Simulation summary

formula	symmetry	system	theory	result	lab value
3R-WS2	R3m	Se substituting for S (site 1 of 2), 1 in 24	r2SCAN+D3(BJ)	unit-cell edge length a 3.174 Å; c-axis lattice parameter 18.65 Å; avg. dopant–NN distance (3 neighbors) 2.524 Å; volume change per atom 0.704 %	-
wurtzite GaN	-	-	r2SCAN+D3(BJ)	bulk modulus B0 201 GPa	bulk modulus 195 GPa (wurtzite)
L21 TaRu2Al(1 1 0) slab	-	6.5 Å film	PBEsol	surface energy γ 2.9 J/m2	-
Ir1 O8 Ru3	#148	substitutional Cl on the O site (next to 3 Ru), 1 in 16	PBE	density of electronic states g(E) within roughly 0.4 eV on either side of the Fermi level 0.548 states/eV per atom	-